First-principles data

r2SCAN+SOC predicts that YSiGe [P6̄m2] (33% unlike-species pairs, P6̄m2 ordering) has an energy relative to the P6/mmm order of 0.824 meV/atom.